Simulation summary

- gas-phase dissociative electron attachment e⁻ + ZnH(SMe) → ZnH⁻ + SMe: CCSD(T)//ωB97X-D3(BJ) (remark: not checked against measurements) thermochemical threshold energy at 0 K 2.61 eV
- gas-phase dissociative electron attachment e⁻ + Ti(vinyl)Cl3 → Ti(vinyl)Cl2 + Cl⁻: CCSD(T)//ωB97X-D3(BJ) (remark: not checked against measurements; some of this molecule's thresholds have a large triples correction) thermochemical threshold energy at 0 K 0.60 eV
- gas-phase dissociative ionization e⁻ + Mn(allyl)2 → Mn(allyl)⁺ + allyl + 2 e⁻: B2GP-PLYP-D3(BJ)//ωB97X-D3(BJ) (remark: not checked against measurements; a ground state's spin is unsure; spin-contaminated) thermochemical threshold energy at 0 K 8.91 eV
- gas-phase dissociative electron attachment e⁻ + MoCpCl(CO)2 → MoCl(CO)2⁻ + Cp: B2GP-PLYP-D3(BJ)//ωB97X-D3(BJ) (remark: not checked against measurements; a ground state's spin is unsure) thermochemical threshold energy at 0 K 1.75 eV
- the gas-phase dissociative electron attachment e⁻ + SF3Cl → SF3 + Cl⁻: B2GP-PLYP-D3(BJ)//ωB97X-D3(BJ) (remark: not checked against measurements) thermochemical threshold energy at 0 K -1.27 eV
- e + GeCl2(pyridine) → GeCl(pyridine) + Cl⁻ (dissociative attachment, gas phase), py: pyridine: r2SCAN-D4//ωB97X-D3(BJ) (remark: not checked against measurements) thermochemical threshold energy at 0 K 0.34 eV
- gas-phase dissociative electron attachment e⁻ + iPr-amd → CH3CHNC(CH3)NCH(CH3)2⁻ + CH3, parent molecule: the neutral radical of the N,N'-diisopropylacetamidinato ligand: r2SCAN-D4//ωB97X-D3(BJ) (remark: not checked against measurements) thermochemical threshold energy at 0 K 0.82 eV
- non-resonant production of the Si⁺/O⁻ ion pair by electron impact on gaseous SiO: r2SCAN-D4//ωB97X-D3(BJ) (remark: not checked against measurements) thermochemical threshold energy at 0 K 14.84 eV
- gas-phase dissociative ionization e⁻ + GaMe(NH3) → GaMe⁺ + NH3 + 2 e⁻: B2GP-PLYP-D3(BJ)//ωB97X-D3(BJ) (remark: not checked against measurements) thermochemical threshold energy at 0 K 8.07 eV
- gas-phase dissociative ionization e⁻ + Se(NMe2)(OH) → Se(NMe2)⁺ + OH + 2 e⁻: r2SCAN-D4//ωB97X-D3(BJ) (remark: not checked against measurements) thermochemical threshold energy at 0 K 10.23 eV
- dissociative attachment of a free electron to GaOI (gas phase, products GaI⁻ and O): CCSD(T)//ωB97X-D3(BJ) (remark: not checked against measurements) thermochemical threshold energy at 0 K 2.84 eV
- ion-pair production in the gas phase (e + CF3CH2OCF2CHF2 → CHF2CF2OCH2⁺ + CF3⁻ + e), parent molecule: 1,1,2,2-tetrafluoroethyl 2,2,2-trifluoroethyl ether: ωB97M-V//ωB97X-D3(BJ) (remark: not checked against measurements) thermochemical threshold energy at 0 K 10.06 eV